Computed values

- HfNiGe<sub>2</sub> (space group Pmn2<sub>1</sub>), (100)-plane biaxial strain: +3%: DFT (r2SCAN) density of states within about 0.2 eV of the Fermi level 0.413 states/eV per atom, energy relative to the unstrained cell 15.35 meV/atom, mean in-plane stress, positive in tension 5.052 GPa
- PdPtSi (space group P4/nmm): hybrid DFT (HSE06) density of states within about 0.2 eV of the Fermi level 0.206 states/eV per atom
- Sc<sub>4</sub>SnTe<sub>4</sub> (space group C2/m): DFT (r2SCAN) density of states within about 0.2 eV of the Fermi level 0.125 states/eV per atom
- D019 Ti<sub>3</sub>In: BLYP density of states within about 0.2 eV of the Fermi level 1.025 states/eV per atom
- GeSi<sub>4</sub>C (space group Imm2): rev-vdW-DF2 density of states within about 0.2 eV of the Fermi level 0.028 states/eV per atom
- NiS<sub>2</sub> (space group P6<sub>3</sub>mc): HSE06+D3(BJ) density of states within about 0.2 eV of the Fermi level 0.213 states/eV per atom
- Zr2Au4Mg3 (space group P-3m1): hybrid DFT (HSE06) density of states within about 0.2 eV of the Fermi level 0.390 states/eV per atom
- RuAg<sub>2</sub>Cu<sub>3</sub> (space group P3m1), (0001)-plane biaxial strain: -1.2%: DFT (r2SCAN) density of states within about 0.2 eV of the Fermi level 0.477 states/eV per atom, spin polarisation near the Fermi level 0.01 %
- Co<sub>2</sub>Pt<sub>3</sub>Ni<sub>2</sub> (space group I4mm), under uniaxial strain of -1.2% in the [110] direction: DFT (r2SCAN) density of states within about 0.2 eV of the Fermi level 0.918 states/eV per atom, spin polarisation near the Fermi level -63.68 %, largest spin moment on one atom 2.178 μB, energy relative to the unstrained cell 1.115 meV/atom, uniaxial stress, positive in tension -2.262 GPa
- Ni<sub>2</sub>Ge (space group P-62m): optB88-vdW density of states within about 0.2 eV of the Fermi level 0.370 states/eV per atom
- ordered Ge<sub>1.5</sub>Si<sub>0.5</sub>C (space group P1), P = 5 GPa: DFT (r2SCAN) density of states within about 0.2 eV of the Fermi level 0.060 states/eV per atom
- Ir3Ni (space group P4/mmm), on the lattice of Pt3Ni: vdW-DF-cx density of states within about 0.2 eV of the Fermi level 1.299 states/eV per atom, mean Fermi velocity 3.668 10⁵ m/s
- SnSe<sub>3</sub> (space group P4/nmm): MS2 density of states within about 0.2 eV of the Fermi level 0.294 states/eV per atom
- LaPt (space group P6<sub>3</sub>/mmc): DFT-PBEsol density of states within about 0.2 eV of the Fermi level 0.546 states/eV per atom, mean Fermi velocity 5.603 10⁵ m/s
- TiZr<sub>3</sub>SiGe (space group P-6m2): mBEEF density of states within about 0.2 eV of the Fermi level 0.287 states/eV per atom
- Co7Al (space group Fm-3m): DFT (r2SCAN) density of states within about 0.2 eV of the Fermi level 0.646 states/eV per atom, spin polarisation near the Fermi level -56.39 %, largest spin moment on one atom 1.895 μB